At the HSE06+SOC level, rhombohedral Bi2SnSe4 [No. 166] shows a carrier concentration n = p in the undoped material at room temperature of 8.4e+16 cm^-3, a carrier concentration n = p in the undoped material at 600 K of 3.1e+18 cm^-3 and a carrier concentration n = p in the undoped material at 900 K of 1.6e+19 cm^-3.

According to r²SCAN+SOC, tetragonal Cu6TaVS8 [No. 115] (remark: The undoped crystal's own electrons and holes change the coefficient by 10 μV/K or more up to 10¹⁸ per cm³ at 900 K, and the second set's often at heavier doping and lower temperature too. Those values hang on the gap, and on giving electrons and holes the same relaxation time. r2SCAN usually makes a gap too narrow. HSE06 gives these bands a gap of 2.14 eV) has a carrier concentration n = p in the undoped material at 600 K of 1.1e+15 cm^-3 and a carrier concentration n = p in the undoped material at 900 K of 1.6e+17 cm^-3.

According to HSE06+SOC, CdAlSbTe [R3m] has a carrier concentration n = p in the undoped material at 900 K of 1.2e+15 cm^-3.

At the r²SCAN+SOC level, SnS2 [Fd-3m] shows a carrier concentration n = p in the undoped material at 900 K of 3.3e+16 cm^-3.

At the HSE06+SOC level, tetragonal Ba8Bi4OF2 [No. 139] shows a carrier concentration n = p in the undoped material at room temperature of 5.8e+15 cm^-3, a carrier concentration n = p in the undoped material at 600 K of 6.3e+17 cm^-3 and a carrier concentration n = p in the undoped material at 900 K of 4e+18 cm^-3.

At the HSE06+SOC level, Cu2BeSnS4 [I-42m] shows a carrier concentration n = p in the undoped material at 600 K of 5.2e+14 cm^-3 and a carrier concentration n = p in the undoped material at 900 K of 5.5e+16 cm^-3.

According to HSE06+SOC, orthorhombic BaCaZnP2 [No. 36] has a carrier concentration n = p in the undoped material at 600 K of 4.2e+14 cm^-3 and a carrier concentration n = p in the undoped material at 900 K of 4e+16 cm^-3.

According to r²SCAN+SOC, Cd2SeS [P3m1] has a carrier concentration n = p in the undoped material at 600 K of 2.2e+14 cm^-3 and a carrier concentration n = p in the undoped material at 900 K of 2e+16 cm^-3.